DFT results

amorphous In-Ga-Zn oxide (In:Ga:Zn = 1:4:1), O atom (bonded to 2 In and 1 Ga; 2.65 Å from the defect) at an O vacancy holding two H (charge +2; as one H on metal and a hydroxyl; the missing O was bonded to 3 Ga; nearest metals Ga at 1.5 Å, Zn at 2.9 Å, Ga at 3.0 Å, Ga at 3.0 Å and Ga at 3.0 Å) by r²SCAN (remark: such values missed their lab check; a learned potential made the glass; includes a lasting rearrangement of the glass) → ¹⁷O quadrupolar coupling constant C_Q 5.18 MHz, EFG asymmetry parameter η 0.21